Computed values

Crystal, Symmetry, Case, Theory, Remark, Result
ZnMgSe2, #115, "vanadium at the magnesium position, ordered phase of the alloy", DD-RSH-CAM, this method missed its lab check on levels, emission width at 300 K (electron capture at charge +1) 0.41 eV
bare a-HfO2 modified by 2:1 F-for-O replacement (7.5/nm²), -, "recoil ejection of HfF5 from the surface, outward-normal kick to the whole HfF5 group incl. shared ligands, 2 Hf-F and 4 F-Hf bonds to the surface, Hf 1.82 Å below the highest atom, 1.19 nm² cell, 0 K, single trajectory at 16.5 eV recoil", r2SCAN molecular dynamics, "may be off, as the trajectory didn't conserve energy well; a learned potential made the glass", greatest force pulling the HfF5 back 6.36 eV/Å; rise of the HfF5 at the greatest force 0.61 Å; angle of its flight from the normal (as the HfF5 comes clear) 14 degrees; kinetic energy of its lateral motion (as the HfF5 comes clear) 0.26 eV; kinetic energy of its rotation and vibration (as the HfF5 comes clear) 2.36 eV; kinetic energy of the slab (as the HfF5 comes clear) 1.22 eV